Simulation summary

| compound | space group | case | functional | remark | result |
|---|---|---|---|---|---|
| 4H-SiC | P63mc | vacancy of C next to interstitial H, on the hexagonal site of C, net spin 0 μB at charge +3 and 1 μB at charge +2, in a metastable form at charge +3 | DD-r2SCAN | one charge is never the lowest (negative U); one vibration describes it poorly; such values missed their lab check | mean number of phonons emitted (Huang–Rhys factor) on relaxing in charge state +3 from the charge +2 geometry 11; effective vibrational quantum ħΩ at charge +3 along the generalized coordinate Q between charge states +3 and +2 59 meV; mean number of phonons emitted (Huang–Rhys factor) on relaxing in charge state +2 from the charge +3 geometry 6.0; effective vibrational quantum ħΩ at charge +2 along the generalized coordinate Q between charge states +3 and +2 132 meV |
| alpha-quartz SiO2 | - | S_O-Zr_Si, μ_tot(q = +2) = 0 μB, μ_tot(q = +1) = 1 μB, q = +1 in a metastable atomic configuration | DD-r2SCAN | it has rearranged away from the named sites; a lower electronic state was found; one vibration describes it poorly; such values missed their lab check | mean number of phonons emitted (Huang–Rhys factor) on relaxing in charge state +2 from the charge +1 geometry 87; effective vibrational quantum ħΩ at charge +2 along the generalized coordinate Q between charge states +2 and +1 35 meV; mean number of phonons emitted (Huang–Rhys factor) on relaxing in charge state +1 from the charge +2 geometry 210; effective vibrational quantum ħΩ at charge +1 along the generalized coordinate Q between charge states +2 and +1 18 meV |
| α-Al2O3 | R-3c | F on O's site next to interstitial H, net spin 0 μB at charge +2 and 1 μB at charge +1, in a metastable form at charge +2 | DD-r2SCAN | one charge is never the lowest (negative U); the pair isn't bound at some charges; one vibration describes it poorly; from an extrapolated curve; such values missed their lab check | mean number of phonons emitted (Huang–Rhys factor) on relaxing in charge state +1 from the charge +2 geometry 61 |
| bixbyite In2O3 | Ia-3, No. 206 | Mg_In-V_In, In sites: CN = 6 to O, d_avg = 2.18 Å, and CN = 6 to O, d_avg = 2.19 Å, M = 0 μB (q = -2), 1 μB (q = -3), metastable at q = -2 | DD-r2SCAN | one charge is never the lowest (negative U); a lower electronic state was found; the pair isn't bound at some charges; one vibration describes it poorly; such values missed their lab check | mean number of phonons emitted (Huang–Rhys factor) on relaxing in charge state -2 from the charge -3 geometry 48; effective vibrational quantum ħΩ at charge -2 along the generalized coordinate Q between charge states -2 and -3 56 meV; effective vibrational quantum ħΩ at charge -3 along the generalized coordinate Q between charge states -2 and -3 34 meV |
| HfZrO4 | Pc, No. 7 | F_O-H_i, O site, 1 Hf + 2 Zr neighbours at a mean 2.11 Å, net moment 1 μB at charge -1 and 0 μB at charge -2 | HISS | one charge is never the lowest (negative U); one vibration describes it poorly; such values missed their lab check | mean number of phonons emitted (Huang–Rhys factor) on relaxing in charge state -1 from the charge -2 geometry 44; effective vibrational quantum ħΩ at charge -1 along the generalized coordinate Q between charge states -1 and -2 30 meV; effective vibrational quantum ħΩ at charge -2 along the generalized coordinate Q between charge states -1 and -2 29 meV |
| ZnO | - | F_O-H_i, spin-polarized, total moment 1 μB at charge state +1 and 0 μB at charge state 0 | HISS | one charge is never the lowest (negative U); the pair isn't bound at some charges; one vibration describes it poorly; such values missed their lab check | mean number of phonons emitted (Huang–Rhys factor) on relaxing in charge state +1 from the charge 0 geometry 53; effective vibrational quantum ħΩ at charge +1 along the generalized coordinate Q between charge states +1 and 0 26 meV; mean number of phonons emitted (Huang–Rhys factor) on relaxing in charge state 0 from the charge +1 geometry 68; effective vibrational quantum ħΩ at charge 0 along the generalized coordinate Q between charge states +1 and 0 22 meV |
| cubic Y2O3 | - | Ge_Y defect, Y site with 6 O ligands, mean bond length 2.28 Å, net spin moment 0 μB when the charge is -1 and 1 μB when it is -2, metastable geometry at charge -1 | HSE06 | one vibration describes it poorly; such values missed their lab check | mean number of phonons emitted (Huang–Rhys factor) on relaxing in charge state -1 from the charge -2 geometry 61; effective vibrational quantum ħΩ at charge -1 along the generalized coordinate Q between charge states -1 and -2 22 meV; effective vibrational quantum ħΩ at charge -2 along the generalized coordinate Q between charge states -1 and -2 20 meV |
| zinc-blende CdTe | F-43m | interstitial Te, net spin 0 μB at charge +2 and 1 μB at charge +1 | r²SCAN | the same atoms are lower as another defect; one vibration describes it poorly; one charge would lose its carrier to a band; from an extrapolated curve; such values missed their lab check | mean number of phonons emitted (Huang–Rhys factor) on relaxing in charge state +2 from the charge +1 geometry 94 |
| monoclinic ZrO2 | P21/c | Cd on Zr's site, net spin 0 μB at charge 0 and 1 μB at charge -1 | HSE06 | a lower electronic state was found; one charge is never the lowest (negative U); one vibration describes it poorly; from an extrapolated curve; such values missed their lab check | mean number of phonons emitted (Huang–Rhys factor) on relaxing in charge state -1 from the charge 0 geometry 130 |
| GaN | - | Sn_Ga-H_i, μ_tot(q = +2) = 0 μB, μ_tot(q = +1) = 1 μB, q = +2 in a metastable atomic configuration | HISS | one charge is never the lowest (negative U); the pair isn't bound at some charges; one vibration describes it poorly; from an extrapolated curve; such values missed their lab check | mean number of phonons emitted (Huang–Rhys factor) on relaxing in charge state +1 from the charge +2 geometry 35 |
| beta-Si3N4 | - | C_Si defect, spin-polarized, total moment 0 μB at charge state -2 and 1 μB at charge state -3 | r²SCAN | one charge is never the lowest (negative U); one vibration describes it poorly; such values missed their lab check | mean number of phonons emitted (Huang–Rhys factor) on relaxing in charge state -2 from the charge -3 geometry 25; effective vibrational quantum ħΩ at charge -2 along the generalized coordinate Q between charge states -2 and -3 57 meV; effective vibrational quantum ħΩ at charge -3 along the generalized coordinate Q between charge states -2 and -3 53 meV; FWHM at 0 K of the luminescence from hole capture by a centre of charge -3 0.42 eV |